{"compound": "CaBa2Te3(10-10) surface", "space_group": "P-3m1", "system": "Te (out of BaTe) termination above Ba (out of BaTe) and CaTe", "method": "r2SCAN+rVV10", "surface formation energy [J m⁻²]": 0.77}
{"compound": "CuPdSrBa", "space_group": "R3m", "method": "r2SCAN+rVV10", "NN Pd–Cu separation [angstrom]": 2.55, "NN Sr–Cu separation [angstrom]": 3.18, "NN Ba–Pd separation [angstrom]": 3.28}
{"compound": "NiTmSi2(010) surface", "space_group": "Cmcm", "system": "Si termination above Tm", "method": "r2SCAN", "surface formation energy [J m⁻²]": 2.07}
{"compound": "NiMn3(10-10) surface", "space_group": "P63/mmc", "system": "MnNi termination above 2 Mn", "method": "r2SCAN", "work function Φ [eV]": 4.55}
{"compound": "α-Ti2Se(100) surface", "system": "Se termination above TiSe", "method": "r2SCAN", "work function Φ [eV]": 3.90}
{"compound": "Sr2MgMoO6", "space_group": "I4/m", "system": "Nb on Mo's site", "method": "r2SCAN with HSE06 band edges", "FWHM at 300 K of the luminescence from electron capture by a centre of charge 0 [eV]": 0.61}
{"compound": "RbBe2BO3F2", "space_group": "R-3c", "system": "B–Be antisite pair, charge: 0", "method": "r2SCAN", "site-exchange energy for two neighboring atoms [eV]": 1.56}
{"compound": "Ba3B6O11F2(001) surface", "space_group": "P21", "system": "BaO termination above BO, from the bulk band edges", "method": "HSE06", "electron affinity (EA) [eV]": -0.65}
{"compound": "SrCr2As2", "space_group": "I4/mmm", "system": "(101) surface, ending in half a plane of Sr over Cr", "method": "r2SCAN", "work function Φ [eV]": 3.12}
{"compound": "HgMg2Se3", "space_group": "Cc", "system": "mercury on the magnesium site, 4a position (0, 0.08, 0), optimal growth conditions for forming this defect", "method": "r2SCAN+rVV10 with HSE06 band edges", "ΔHf (EF = E_VBM + Eg/2) [eV]": 0.05}
{"compound": "celestine (SrSO4)", "space_group": "Pnma", "system": "Cl on O's site, site 4c at 0.2 0.25 0.54", "method": "r2SCAN with HSE06 band edges", "FWHM at 300 K of the luminescence from electron capture by a centre of charge 0 [eV]": 0.96}
{"compound": "NiZn2O4(101) surface", "space_group": "Imma", "system": "a half-occupied layer of Zn termination above Zn and 4 O", "method": "r2SCAN", "outward displacement of the outermost Zn atoms relative to the slab centre [angstrom]": -0.14}
{"compound": "PtLaCaGe2", "space_group": "C2/m", "system": "neutral vacancy on the calcium sublattice, calcium-rich environment", "method": "r2SCAN", "unrelaxed defect formation energy [eV]": 3.37, "net magnetic moment change Δμ [Bohr magnetons]": 0.0}
{"compound": "cubic Y2O3", "space_group": "Ia-3", "system": "Zr on Y's site", "method": "HSE06", "remark": "shallow levels aren't counted", "most positive stable net charge [e]": 1, "min. stable charge state [e]": -1}
{"compound": "epsilon-In2S3", "system": "nitrogen incorporated on the sulfur sublattice", "method": "r2SCAN with HSE06 band edges", "(3+/2+) level relative to the valence band maximum [eV]": 0.78, "(3+/2+) level's depth below the conduction band minimum [eV]": 0.61}
{"compound": "CaB4O7", "space_group": "Pmn21", "system": "Ca vacancy", "method": "r2SCAN with HSE06 band edges", "(-/2-) level relative to the valence band maximum [eV]": 2.15, "(-/2-) level's depth below the conduction band minimum [eV]": 6.43}